{"compound": "COOH adsorbed on Mo(110) precovered with 1.1 PhMe per nm²", "system": "1.75 nm² cell", "method": "rev-vdW-DF2", "remark": "this method missed its lab check on clean surfaces; the clean surface's cell may differ in width", "ΔE_ads relative to the clean surface (positive = weaker adsorption) [eV]": -0.04}
{"compound": "4H-silicon carbide", "space_group": "P63mc", "system": "Pd incorporated on the Si sublattice, 4H polytype, charge -2, spin 1, on the hexagonal site of Si, about C3v symmetry, nucleus: C with 4 Si at 1.87 to 1.91 Å, 4.8 Å from the atom with the most spin, mean of 3 alike", "method": "PBEsol on HSE06 geometries", "remark": "the ground state is unsure", "carbon-13 contact hyperfine coupling [MHz]": 2.58, "anisotropic ¹³C HFC A_aniso (A∥ = A_iso + 2A_aniso) [MHz]": 0.66, "net spin within the atom's Voronoi cell [electrons]": 0.011}
{"compound": "gas-phase ligand exchange between Ni(C2H5)Cl and Zn(C2H5)2 to form Ni(C2H5)2 and Zn(C2H5)Cl", "method": "ωB97X-D3(BJ)", "internuclear separation of the reacting Ni–Cl bond in the first reactant [Å]": 2.06, "Mayer bond order in reactant 1 of the Ni–Cl bond involved in the reaction": 0.93, "Ni Hirshfeld charge (first reactant) [e]": 0.14, "length of the reacting Zn–C bond in the second reactant [Å]": 1.96, "Mayer bond order (MBO) of the reactive Zn–C bond in the second reactant": 0.97, "Hirshfeld charge of the zinc atom in the second reactant [e]": 0.48}
{"compound": "Pca2₁ HfO2 with 6.25% Lu on cation sites, compensated by vacancies on 1.56% of O sites", "system": "coherently strained (001) film, +2% biaxial, disorder represented by one Hf30Lu2O63 quasirandom cell, single ferroelectric domain, 1-axis long, 3-axis parallel to the fluorite-referenced polarization", "method": "DFT-LDA", "remark": "not checked against measurements", "d33,f along the film normal [pm/V]": -5.20}